Compound & Symmetry & System & Functional & Result \\
\hline
AgBr$_3$ClRb$_2$ & Amm2 & neutral Rb vacancy (V$_\text{Rb}$), pure-element reservoirs, 28-atom supercell & PBEsol & E$_f$ 3.82 eV \\
AgAu$_5$Pd$_2$ & Pbam & neutral Pd vacancy (V$_\text{Pd}$), 32 atoms/cell & r2SCAN & density of states within about 0.4 eV of the Fermi energy 0.301 states/eV per atom \\
MoTe2 & P-6m2 & sheet, 2 layers & revTPSS & reciprocal of the direction-averaged inverse hole effective mass 0.651 m_e \\
AlBaFSi(100) surface & P4/nmm & d$_{slab}$ = 8.4 Å & HSE06 & VBM depth below vacuum 3.58 eV \\